| Compound | Space group | Method | Remark | Mixing energy relative to HfO2 and TiO2 in the P42/nmc structure [meV atom⁻¹] |
|---|---|---|---|---|
| HfTiO4 | I41/a | HSEsol | doubtful: it includes the strain energy of another functional's geometry | -63.22 |
| HfTi3O8 | No. 121 | MACE-MPA-0 (machine-learned potential) | doubtful: the cell and its end members may not have kept one structure | -5.331 |
| Hf3TiO8 | No. 121 | SevenNet-l3i5 (machine-learned potential) | doubtful: the cell and its end members may not have kept one structure | -25.36 |